Computed values

Sn2PbBi2 (space group I4/mmm) | DFT-PBEsol | mean density of states in a window of roughly ±0.2 eV centred on E$_{F}$ 0.505 states/eV per atom
NbCoAl (space group P$\bar{6}$2m) | DFT-PBEsol | mean density of states in a window of roughly ±0.2 eV centred on E$_{F}$ 0.666 states/eV per atom